DFT results

1. hexagonal MgCu3Ga2 (P63/mmc), (10-10) surface, 10.8 Å thin film: HSE06 work function 4.6 eV